Formula	Symmetry	System	Theory	Remark	Result
AlWTa2C2	P3m1	Zr_Ta defect (site 3 of 4), 1 of 16 replaced	HSE06 hybrid DFT	doubtful: the cells may differ in a second way, such as a distortion that only some of them made, so their differences needn't come from the stated change	density of states N(E) averaged over approximately E_F ± 0.4 eV 0.251 states/eV per atom
LiNbO2	P63/mmc	Mg substituting for Li, 1 in 8	r2SCAN meta-GGA	-	substitutional energy 1.54 eV
Pd7Ca	Fm-3m	neutral V_Pd defect (next to 12 Pd), supercell of 32 atoms	DFT (PBEsol)	-	density of states N(E) averaged over approximately E_F ± 0.4 eV 1.131 states/eV per atom
InGaSe3	Cc	-	r2SCAN meta-GGA	-	m_e* 0.16 m0
Ti3Se4	P63/m	Ga substituting for Ti, 16.7% Ga	r2SCAN+SOC	-	density of states N(E) averaged over approximately E_F ± 0.4 eV 0.609 states/eV per atom
ordered Ga0.2Al0.8N	Cm	neutral V_Al defect (site 3 of 4), supercell of 50 atoms	DFT (PBEsol)	-	total magnetic moment per cell 3 μB; maximum site-projected spin moment 0.503 μB
Ni2FeMgC	P4/mmm	-	DFT (PBEsol)	-	aggregate shear-wave velocity V_S 3.949 km s⁻¹; Debye temperature Θ_D from the average sound velocity 596.3 K
Al3Ni2Ru3Ti2	P4mm	neutral V_Ni defect (next to 8 Al, 4 Ni and 2 Ru), supercell of 40 atoms	DFT (PBEsol)	-	density of states N(E) averaged over approximately E_F ± 0.4 eV 0.455 states/eV per atom
PtMn3S8	R-3m	-	r2SCAN meta-GGA	-	hole effective mass (harmonic mean over directions) 1.491 m0; maximum site-projected spin moment 3.129 μB
ordered In0.6Al0.3Ga0.1P0.2As0.8	C2	-	HSE06 hybrid DFT	-	In3Al2PAs4–In3Ga2PAs4 mixing energy (Imm2 endmembers as reference) -1.021 meV/atom
Fe2YLaCGe2	Cm	(010) surface plane, 6.0 Å slab	DFT (PBEsol)	-	density of states N(E) averaged over approximately E_F ± 0.2 eV 0.807 states/eV per atom; spin polarization P close to the Fermi level -2.18 %; maximum site-projected spin moment 1.295 μB
In2B2PAs3	Cm	-	r2SCAN+D3(BJ)-ATM	doubtful: the gap is so narrow that the bands may be crossed or inverted	calculated band gap 0.05 eV
SrSiO3	Pna2_1	(010) surface plane, 16.9 Å slab	r2SCAN+D3(BJ)-ATM	-	ionization energy 5.67 eV
ordered In0.5GaAl0.5S3	C2/c	-	SCAN+rVV10	-	m_e* 0.19 m0
Zn3HgCd2S6	P3m1	Ga_Zn defect (site 1 of 3), 1 of 12 replaced	DFT (PBEsol)	doubtful: the moment doesn't fit the electron count, so bands are partly filled on this k-mesh	total magnetic moment per cell 0.556 μB; maximum site-projected spin moment 0.086 μB
In2Ag2Au3	C2/m	(110) surface plane, 7.6 Å slab	DFT (PBEsol)	-	surface energy per unit area 0.96 J/m2